DFT results

| crystal | symmetry | functional | calculated band gap [eV] |
|---|---|---|---|
| TiNb4Be2Si | I4/mcm | r2SCAN | 0.00 |